DFT results

According to PBEsol, Ni4CuAu (P-3m1) (1/1 superlattice) has an E_form of 0.15 eV/atom. At the MS2 level, ordered Al2Se1.5S0.5Te (Cm) (remark: doubtful: it includes the strain energy of another functional's geometry) shows an E_form of -0.86 eV/atom. According to optB88-vdW, ordered Li2Si0.5Ge0.5Te3 (Pmm2) (2/2 superlattice) (remark: doubtful: it includes the strain energy of another functional's geometry) has an E_form of -0.57 eV/atom. At the PBEsol level, V3Cr3Au2 (R32) (1/1 superlattice) shows an E_form of 0.09 eV/atom. According to optB88-vdW, CoAgPtNiAl4 (Pmm2) (2/2 superlattice) (remark: doubtful: it includes the strain energy of another functional's geometry) has an E_form of -0.56 eV/atom. According to r2SCAN, MgMnSe2 (P4/nmm) (2/2 superlattice) (remark: not the ground state) has an E_form of -1.17 eV/atom. According to SevenNet-0 (machine-learned potential), ordered CrHf0.5Zr0.5TaC3 (Pmn2_1) (2/2 superlattice) (remark: not the ground state) has an E_form of -0.42 eV/atom. According to HSE06, Ti3Zn (Pm-3m) (remark: doubtful: it includes the strain energy of another functional's geometry) has an E_form of -0.04 eV/atom.